| Compound | Case | Method | Remark | Result |
|---|---|---|---|---|
| pristine Ru(0001) | C atom (in C2H5Zn; bonded to 3 H and C) of the adsorbed product of the step ZnEt2 → ZnEt* + Et*, surface coverage 0.99 nm⁻² | RPBE ΔSCF on r2SCAN+rVV10 geometries | its lab check passed, but had no case like this; the product may have lower forms; a charge-transfer final state, so the main line may lie higher | core-level C 1s binding energy (from the Fermi level, calibrated to one measured line) 284.21 eV |
| polar orthorhombic (Pca21) ZrO₂ with Ti on 18.8% of the cation sites | fully relaxed, one Zr₂₆Ti₆O₆₄ special quasirandom structure (SQS), single-domain, x_1 along the long axis and x_3 along P, with P referenced to fluorite | DFT (PBEsol) | not checked against measurements | elastic constant C11 211 GPa; elastic constant C22 329 GPa; elastic constant C33 321 GPa; elastic constant C23 88 GPa; elastic constant C13 31 GPa; elastic constant C12 62 GPa |